First-principles data

## tetragonal Ba3Hf2O5S2 (#139), conduction electrons
r2SCAN with spin–orbit coupling results
maximum PF/τ at 300 K: 8.5 ×10¹⁰ W/(m K² s)
maximum PF/τ at 600 K: 20 ×10¹⁰ W/(m K² s)
maximum PF/τ at 900 K: 40 ×10¹⁰ W/(m K² s)